1. oxygen adsorbed on Pt(111): BEEF-vdW (Quantum ESPRESSO) O adsorption energy at 1/4 ML coverage -1.04 eV, oxygen adsorption energy for the coverage step from 1/4 to 1/2 ML -0.523 eV, adsorption energy E_ads of the O added between 1/2 and 1 ML 0.495 eV, ΔWF at 1/4 ML coverage 0.23 eV, out-of-plane O vibration frequency at 1/4 monolayer 428 cm^-1
2. O adsorbed on monolayer Cu on Rh/Ru(0001) under +3% strain: the mean of r2SCAN and BEEF-vdW O adsorption energy at 1/4 ML coverage -1.84 eV, oxygen adsorption energy for the coverage step from 1/4 to 1/2 ML -0.962 eV, adsorption energy E_ads of the O added between 1/2 and 1 ML 0.333 eV, ΔE for exchanging the top two layers in the presence of oxygen 0.26 eV per atom
3. O on Ir/Pt/Ir(111) (ε = -1.1%): r2SCAN (our DFT code, free layers: 2, k points: 12, layers: 4) O adsorption energy at 1/4 ML coverage -2.11 eV, oxygen adsorption energy for the coverage step from 1/4 to 1/2 ML -1.62 eV, adsorption energy E_ads of the O added between 1/2 and 1 ML -0.387 eV, ΔWF at 1/4 ML coverage 0.19 eV, out-of-plane O vibration frequency at 1/4 monolayer 534 cm^-1
4. +2%-strained Li(1 ML)/Au(111) surface with adsorbed oxygen: PET-MAD (a learned potential) O adsorption energy at 1/4 ML coverage -4.54 eV, oxygen adsorption energy for the coverage step from 1/4 to 1/2 ML -3.19 eV, adsorption energy E_ads of the O added between 1/2 and 1 ML -1.97 eV, out-of-plane O vibration frequency at 1/4 monolayer 301 cm^-1
5. O adsorbed on monolayer Pt on Pd/Nb(110) under +2% strain: PET-MAD (a learned potential) O adsorption energy at 1/4 ML coverage -2.83 eV, oxygen adsorption energy for the coverage step from 1/4 to 1/2 ML -2.06 eV, adsorption energy E_ads of the O added between 1/2 and 1 ML -0.992 eV, out-of-plane O vibration frequency at 1/4 monolayer 341 cm^-1
6. oxygen on a monolayer of W on Mo on W(110) at +4% strain: PET-MAD (a learned potential) O adsorption energy at 1/4 ML coverage -5.00 eV, oxygen adsorption energy for the coverage step from 1/4 to 1/2 ML -5.10 eV, adsorption energy E_ads of the O added between 1/2 and 1 ML -4.51 eV, out-of-plane O vibration frequency at 1/4 monolayer 467 cm^-1
7. O/Zr(0001) system at an applied strain of +2%: the mean of r2SCAN and BEEF-vdW O adsorption energy at 1/4 ML coverage -6.12 eV, oxygen adsorption energy for the coverage step from 1/4 to 1/2 ML -5.93 eV, adsorption energy E_ads of the O added between 1/2 and 1 ML -5.30 eV, ΔWF at 1/4 ML coverage -0.18 eV, out-of-plane O vibration frequency at 1/4 monolayer 413 cm^-1, ΔE for exchanging the top two layers in the presence of oxygen 0.00 eV per atom
8. +9%-strained Mg(1 ML)/Pt(111) surface with adsorbed oxygen: PET-MAD (a learned potential) O adsorption energy at 1/4 ML coverage -5.32 eV, oxygen adsorption energy for the coverage step from 1/4 to 1/2 ML -4.97 eV, adsorption energy E_ads of the O added between 1/2 and 1 ML -3.89 eV, out-of-plane O vibration frequency at 1/4 monolayer 396 cm^-1
9. O/Co(0001) system at an applied strain of +7%: BEEF-vdW (Quantum ESPRESSO) O adsorption energy at 1/4 ML coverage -2.87 eV, oxygen adsorption energy for the coverage step from 1/4 to 1/2 ML -2.20 eV, adsorption energy E_ads of the O added between 1/2 and 1 ML -1.39 eV, ΔWF at 1/4 ML coverage 0.44 eV
10. O on Ru/Rh/Ru(0001) (ε = +1%): r2SCAN (our DFT code) O adsorption energy at 1/4 ML coverage -3.25 eV, oxygen adsorption energy for the coverage step from 1/4 to 1/2 ML -2.71 eV, adsorption energy E_ads of the O added between 1/2 and 1 ML -2.21 eV, ΔWF at 1/4 ML coverage 0.24 eV, out-of-plane O vibration frequency at 1/4 monolayer 498 cm^-1
11. -3%-strained Co(1 ML)/Os(0001) surface with adsorbed oxygen: the mean of r2SCAN and BEEF-vdW O adsorption energy at 1/4 ML coverage -2.97 eV, oxygen adsorption energy for the coverage step from 1/4 to 1/2 ML -2.32 eV, adsorption energy E_ads of the O added between 1/2 and 1 ML -1.71 eV, ΔE for exchanging the top two layers in the presence of oxygen 0.29 eV per atom
12. O on Nb–Mo–Nb(110): BEEF-vdW (Quantum ESPRESSO) O adsorption energy at 1/4 ML coverage -4.88 eV, oxygen adsorption energy for the coverage step from 1/4 to 1/2 ML -4.65 eV, ΔWF at 1/4 ML coverage 0.06 eV, out-of-plane O vibration frequency at 1/4 monolayer 471 cm^-1
13. oxygen on Sc(0001) at -3% strain: r2SCAN (VASP, free layers: 2, layers: 4) O adsorption energy at 1/4 ML coverage -6.59 eV, ΔWF at 1/4 ML coverage -0.07 eV, out-of-plane O vibration frequency at 1/4 monolayer 324 cm^-1
14. O on Mg/Ru/Mg(0001) (ε = -4.8%): PET-MAD (a learned potential) O adsorption energy at 1/4 ML coverage -5.39 eV, oxygen adsorption energy for the coverage step from 1/4 to 1/2 ML -4.85 eV, adsorption energy E_ads of the O added between 1/2 and 1 ML -4.00 eV, out-of-plane O vibration frequency at 1/4 monolayer 394 cm^-1
15. O adlayer on a monolayer Pd film on the Pt(111) substrate: r2SCAN (VASP) O adsorption energy at 1/4 ML coverage -1.43 eV, oxygen adsorption energy for the coverage step from 1/4 to 1/2 ML -0.939 eV, adsorption energy E_ads of the O added between 1/2 and 1 ML 0.352 eV, ΔWF at 1/4 ML coverage 0.57 eV
16. oxygen on a monolayer of Al on Os on Ir(111): the mean of r2SCAN and BEEF-vdW O adsorption energy at 1/4 ML coverage -4.84 eV, oxygen adsorption energy for the coverage step from 1/4 to 1/2 ML -4.78 eV, adsorption energy E_ads of the O added between 1/2 and 1 ML -4.92 eV, ΔWF at 1/4 ML coverage 0.28 eV, out-of-plane O vibration frequency at 1/4 monolayer 480 cm^-1, ΔE for exchanging the top two layers in the presence of oxygen 0.97 eV per atom
17. O on Al/Ti/Al(111) (ε = +2%): HSE06 (our DFT code, free layers: 2, k points: 12, layers: 4) O adsorption energy at 1/4 ML coverage -4.50 eV, oxygen adsorption energy for the coverage step from 1/4 to 1/2 ML -4.67 eV, adsorption energy E_ads of the O added between 1/2 and 1 ML -5.28 eV, ΔWF at 1/4 ML coverage -0.35 eV
18. O on Re/Ir/Re(0001) (ε = +6.5%): PET-MAD (a learned potential) O adsorption energy at 1/4 ML coverage -5.24 eV, oxygen adsorption energy for the coverage step from 1/4 to 1/2 ML -5.02 eV, adsorption energy E_ads of the O added between 1/2 and 1 ML -3.39 eV, out-of-plane O vibration frequency at 1/4 monolayer 411 cm^-1
19. O adlayer on a monolayer Re film on the Pt(111) substrate: PET-MAD (a learned potential) O adsorption energy at 1/4 ML coverage -4.67 eV, oxygen adsorption energy for the coverage step from 1/4 to 1/2 ML -4.41 eV, adsorption energy E_ads of the O added between 1/2 and 1 ML -3.80 eV, out-of-plane O vibration frequency at 1/4 monolayer 498 cm^-1
20. O adlayer on a monolayer Ti film on the W(110) substrate: HSE06 (our DFT code) O adsorption energy at 1/4 ML coverage -6.28 eV, oxygen adsorption energy for the coverage step from 1/4 to 1/2 ML -5.71 eV, adsorption energy E_ads of the O added between 1/2 and 1 ML -4.66 eV, ΔWF at 1/4 ML coverage -0.22 eV
21. O_ads on Pt(111) covered with one monolayer of V (strain = +1%): r2SCAN (our DFT code, free layers: 2, layers: 4, spin orbit: False) O adsorption energy at 1/4 ML coverage -6.08 eV, ΔWF at 1/4 ML coverage 0.05 eV
22. O adsorbed on monolayer Ag on Rh/Al(111) under -4.5% strain: PET-MAD (a learned potential) O adsorption energy at 1/4 ML coverage -0.975 eV, oxygen adsorption energy for the coverage step from 1/4 to 1/2 ML 0.412 eV, adsorption energy E_ads of the O added between 1/2 and 1 ML 1.58 eV, out-of-plane O vibration frequency at 1/4 monolayer 446 cm^-1
23. O on Ir/Os/Ir(111) (ε = -4.4%): PET-MAD (a learned potential) O adsorption energy at 1/4 ML coverage -2.18 eV, oxygen adsorption energy for the coverage step from 1/4 to 1/2 ML -1.86 eV, adsorption energy E_ads of the O added between 1/2 and 1 ML -0.391 eV, out-of-plane O vibration frequency at 1/4 monolayer 527 cm^-1
24. -2%-strained Re(1 ML)/Mo(110) surface with adsorbed oxygen: PET-MAD (a learned potential) O adsorption energy at 1/4 ML coverage -4.02 eV, oxygen adsorption energy for the coverage step from 1/4 to 1/2 ML -4.06 eV, adsorption energy E_ads of the O added between 1/2 and 1 ML -3.45 eV, out-of-plane O vibration frequency at 1/4 monolayer 499 cm^-1